Computed values

According to r²SCAN, the (100) facet of Ta2AlO6 in P4_2/mnm (9.3 Å thick) has a γ_surf of 1.08 J/m².

According to r2SCAN+SOC, the (100) facet of Zr2ZnIn in I4/mmm (6.5 Å thick) (remark: doubtful: it includes the strain energy of another functional's geometry) has a γ_surf of 1.51 J/m².

At the r²SCAN level, the (11-20) facet of La4N2O in R-3m (9.1 Å thick) shows a γ_surf of 0.91 J/m².

According to PET-MAD-S 1.6 (machine-learned potential), the (001) facet of Ti2BN in Cmcm (7.5 Å thick) has a γ_surf of 3.26 J/m².

According to GGA-PBEsol, the (001) facet of rock-salt TmS (5.5 Å thick) has a γ_surf of 0.73 J/m².

At the GGA-PBEsol level, the (100) facet of BaLaFeO4 in I4mm (5.6 Å thick) (remark: doubtful) shows a γ_surf of 1.03 J/m².

According to GGA-PBEsol, the (100) surface of NiCu2Al in I-4m2 (3.6 Å film) has a γ_surf of 1.98 J/m².

At the r²SCAN level, the (110) surface of In2AsSb in Pmc21 (11.6 Å film) shows a γ_surf of 0.44 J/m².

According to revTPSS, the (001) facet of orthorhombic CsAgCl2 (11.1 Å thick) (remark: doubtful: it includes the strain energy of another functional's geometry) has a γ_surf of 0.12 J/m².

According to r2SCAN+SOC, the (110) surface of TaRhCuGa in F-43m (10.8 Å film) (remark: doubtful: it includes the strain energy of another functional's geometry) has a γ_surf of 1.96 J/m².

At the DFT-LDA level, the (11-20) surface of YCu2As2 in P-3m1 (6.0 Å film) (remark: doubtful: it includes the strain energy of another functional's geometry) shows a γ_surf of 1.27 J/m².

According to rVV10, the (10-10) facet of Pd3In in P6_3/mmc (9.8 Å thick) (remark: doubtful: it includes the strain energy of another functional's geometry) has a γ_surf of 1.29 J/m².